Calculated properties

alpha-quartz silica in P3_221, As_O, at the allowed chemical potentials that minimize its formation energy by r2SCAN with HSE06 band edges (remark: further charges may be stable) => formation energy in the +3 charge state with the Fermi level at the valence band maximum -2.84 eV, formation energy in the +2 charge state with the Fermi level at the valence band maximum -1.78 eV, formation energy in the +1 charge state with the Fermi level at the valence band maximum 0.41 eV, formation energy in the 0 charge state with the Fermi level at the valence band maximum 2.88 eV, formation energy in the -1 charge state with the Fermi level at the valence band maximum 8.04 eV
Ba2Ni2Ga in R-3m by r2SCAN+rVV10 => Ni–Ga nearest-neighbor distance 2.45 Å, Ba–Ni nearest-neighbor distance 2.94 Å